Calculated properties

Pt$_{2}$Nb, (110)-oriented film, thickness ≈ 10 Å, Hf substituted for the outermost Nb by HSE06 hybrid DFT => DOS within ~0.2 eV of E$_{F}$ 0.385 states/eV per atom
Co$_{3}$Ru$_{2}$, (001)-oriented film, around 13 Å thick, {110} surface in the parent cubic setting by HSE06 hybrid DFT => DOS within ~0.2 eV of E$_{F}$ 0.430 states/eV per atom, spin polarization near the Fermi level -22.32 %, largest local spin magnetic moment μ$_{spin}$ 2.237 Bohr magnetons